DFT results

HSE06 gives Ag5Pd2F12 in P-1 a calculated energy band gap of 1.82 eV.

r2SCAN+rVV10 predicts that VTe2 in C2/m (remark: metallic, and in good metals electrons carry most of the heat) has a K/μ of 1.81, a longitudinal wave velocity of 3.13 km/s, a shear sound velocity of 1.77 km/s, a Debye sound velocity vD of 1.97 km/s, a Debye characteristic temperature of 198 K and a glass limit of κ_lat of 0.42 W/m·K.

r2SCAN predicts that CuRh2O6 in Pmn21 has a c-axis hole mass mh,c of 4.0 m₀, an effective hole mass parallel to b of 4.8 m₀ and a mh* along a of 4.8 m₀.

r2SCAN gives Hf6PtBi2 in P-62m an Im ε_inter at ħω = 0.5 eV of 31, an Im ε_inter at ħω = 0.75 eV of 32, an Im ε_inter at ħω = 1 eV of 27, an Im ε_inter at ħω = 1.25 eV of 30, an Im ε_inter at ħω = 1.5 eV of 29 and an Im ε_inter at ħω = 2 eV of 22.